Simulation summary

Calculations on Al on Si's site next to interstitial O in beta-Si3N4 (P63/m) (in its lowest form at each charge) with HSE (remark: the supercell may bias an open shell's anisotropy; a charge isn't stable at this strain; not checked against measurements) yield a (+1/0) charge transition level above the VBM at -2% biaxial strain in the (001) plane of -0.086 eV.
Calculations on an O_i-O_i pair in alpha-Al2O3 (in its lowest form at each charge) with HSE (remark: the supercell may bias an open shell's anisotropy; a charge isn't stable at this strain; not checked against measurements) yield a (+1/0) charge transition level above the VBM at -2% biaxial strain in the (001) plane of 0.752 eV.